Ag2CoSiTe4 (space group I-42m, #121), +2.4% biaxial strain parallel to (001) by r2SCAN -> largest spin moment on one atom 2.335 μB, energy relative to the unstrained cell 5.068 meV/atom, mean in-plane stress, positive in tension 1.182 GPa
Hf4CP (space group I41md) by MS0 -> volume 18.4 Å³/atom
CBrN (space group Pmmn, #59), under 1.5 GPa by PET-OMat-S+D3(BJ) (machine-learned potential) -> lowest optical phonon at the zone centre (negative if imaginary) 62.48 cm⁻¹
Ba2CrNbO6 (space group Fm-3m, #225) by HSE06 (remark: not the ground state) -> largest spin moment on one atom 2.802 μB
Sn2MgO3 (space group Pmn21), -1% biaxial strain in the (001) plane by PET-OMAD-S (machine-learned potential) -> energy relative to the unstrained cell 0.807 meV/atom, mean in-plane stress, positive in tension -0.686 GPa
NbV4Rh5 (space group P4/mmm) by WC -> calculated band gap 0.00 eV
AgSbS2 (space group Pnma) by rev-vdW-DF2 -> median energy of the optical transitions 3.211 eV
TaCr4Al3 (space group P4/mmm, #123) by r2SCAN -> calculated band gap 0.00 eV
B4P3As (space group P3m1, #156) by HSE06 -> calculated smallest direct gap 3.408 eV
Ta4ZnSnC2 (space group P-6m2, #187) by r2SCAN -> volume 15.0 Å³/atom
Fe5Sn (space group P4/mmm, #123) by MS1 -> net magnetic moment 2.11 μB/atom
LiO2I (space group P42/ncm, #138) by PBEsol+D3 -> volume 13.4 Å³/atom
HfTi2Cr2N5 (space group R3m, #160), +1.6% biaxial strain parallel to (0001) by HSE06 -> density of states within about 0.2 eV of the Fermi level 0.159 states/eV per atom, spin polarisation near the Fermi level -17.86 %, largest spin moment on one atom 2.605 μB, energy relative to the unstrained cell 8.989 meV/atom, mean in-plane stress, positive in tension 9.075 GPa
TiSiO4 (space group Cmmm) by WC -> mean electron effective mass 0.83 m_e
Co2PtTiSi2 (space group P-4m2, #115) by r2SCAN -> volume 14.3 Å³/atom
YGaO3 (space group P4mm, #99), using the BiGaO3 cell parameters by DD-RSH-CAM -> calculated smallest direct gap 6.222 eV
Ca3ScAu4 (space group P4/mmm, #123), -4.5% biaxial strain parallel to (001) by r2SCAN (remark: doubtful) -> energy relative to the unstrained cell 27.75 meV/atom
C16H12O2Se9 (space group P-1, #2) by vdW-DF3-opt2 (remark: doubtful) -> mean electron effective mass 6.08 m_e
ScAgCu2F8 (space group I-4, #82), +2.4% biaxial strain parallel to (001) by r²SCAN+D3(BJ)-ATM -> net magnetic moment 0.17 μB/atom
KCd2BO3F2 (space group R32, #155) by PBEsol -> formation energy -1.93 eV/atom
Al6NP4As (space group P3m1, #156) by BEEF-vdW -> transverse speed of sound in a polycrystal 3.438 km/s, elastic Debye temperature 426.7 K
InSnBi (space group I4mm) by PBEsol -> density of states within about 0.2 eV of the Fermi level 0.541 states/eV per atom, mean Fermi velocity 10.19 10⁵ m/s
Ti7AlN2 (space group Fm-3m, #225) by PBEsol -> volume 13.9 Å³/atom
TiSeO (space group P31, #144) by PBEsol -> elastic Debye temperature 152.8 K
In6N3As2Sb (space group Cm) by optB88-vdW (remark: doubtful: it includes the strain energy of another functional's geometry) -> formation energy 0.00 eV/atom
Mg2RuH6 (space group Fm-3m, #225), under 6 GPa by HSE06 -> lattice constant a 6.440 Å, density 3.873 g/cm³, mean distance to the nearest neighbour 1.797 Å, shortest distance from Mg to its first shell of neighbours 2.277 Å, longest distance from Mg to its first shell of neighbours 2.277 Å, change in volume -6.135 %
La2NiGa10 (space group I4/mmm), +3% biaxial strain in the (100) plane, other dimensions held by PET-OMAD-S (machine-learned potential) -> energy relative to the unstrained cell 11.15 meV/atom, mean in-plane stress, positive in tension 2.914 GPa
Y2ScBN4 (space group Pmmm, #47) by HSE06 -> calculated band gap 0.67 eV
FrMnBi (space group P4/nmm, #129), using the FrMnSb cell parameters by PBEsol -> mean distance to the nearest neighbour 3.088 Å, mean distance from the Bi site to its 4 nearest neighbours 2.781 Å
RbNaZnSe2 (space group C2/c) by r2SCAN -> formation energy -1.16 eV/atom
Ag4CuAl3 (space group P2/m, #10) by EAM (force field) (remark: without LO-TO splitting) -> highest zone-center phonon frequency 281 cm-1
YNiAl4Ge2 (space group R-3m, #166) by r2SCAN -> volume 18.4 Å³/atom